{"formula": "trigonal SrYOsO6", "sg": "P-31c", "xc": "r2SCAN", "ΔH_f [eV/atom]": -2.32}
{"formula": "monoclinic GaTeSe2", "sg": "Pm", "xc": "r²SCAN+rVV10", "ΔH_f [eV/atom]": -0.35}
{"formula": "tetragonal Y2Sc2CSb2", "sg": "I4/mmm", "xc": "r2SCAN", "ΔH_f [eV/atom]": -1.10}
{"formula": "triclinic C14H13N4O6V", "sg": "P-1", "xc": "r²SCAN+rVV10", "ΔH_f [eV/atom]": -0.31}
{"formula": "C6H4HgN4S2", "sg": "C2/c", "xc": "r²SCAN+rVV10", "ΔH_f [eV/atom]": 0.14}
{"formula": "trigonal YAl2Ge2", "sg": "P-3m1", "xc": "r2SCAN", "ΔH_f [eV/atom]": -0.48}
{"formula": "hexagonal Sr3IrIn3Ge2", "sg": "P-62m", "xc": "r2SCAN", "ΔH_f [eV/atom]": -0.58}
{"formula": "monoclinic Y2Co", "sg": "C2/m", "xc": "r2SCAN", "ΔH_f [eV/atom]": -0.01}
{"formula": "C8H14F3PS", "sg": "P-1", "xc": "r²SCAN+rVV10", "ΔH_f [eV/atom]": -0.37}
{"formula": "rhombohedral Al3O3(PO4)", "sg": "R3m", "xc": "r2SCAN", "ΔH_f [eV/atom]": -3.05}
{"formula": "Ca3DySb3", "sg": "Cc", "xc": "r²SCAN+rVV10", "ΔH_f [eV/atom]": -1.29}
{"formula": "tetragonal Tl2Ba4Cu2HgO10", "sg": "I4/mmm", "xc": "r2SCAN", "ΔH_f [eV/atom]": -1.69}